DFT results

free-standing (-111) slab of monoclinic (P21/c) HfO2 with 5 cation layers, adsorbate-free; r2SCAN+rVV10 (remark: not checked against measurements); mean interplanar spacing of cation planes 1 and 2 over both film surfaces, indexed from each surface inwards: 3.150 Å; mean interplanar spacing of cation planes 2 and 3 over both film surfaces, indexed from each surface inwards: 3.140 Å
a free-standing (101) film of 5 cation layers cut from tetragonal (P42/nmc) Hf0.5Zr0.5O2, indexed on a 3.6 × 3.6 × 5.2 Å cell, Hf and Zr in alternate planes, with 3 H2O taken up on each face per 45 Å² cell; r2SCAN+rVV10 (remark: not checked against measurements; it may have no barrier to the lower form; sensitive to the arrangement of H; only metastable); separation of cation layers 1 and 2 (layer 1 at the face with the higher vacuum level): 3.036 Å; separation of cation layers 2 and 3 (layer 1 at the face with the higher vacuum level): 2.976 Å; separation of cation layers 3 and 4 (layer 1 at the face with the higher vacuum level): 2.974 Å; separation of cation layers 4 and 5 (layer 1 at the face with the higher vacuum level): 3.009 Å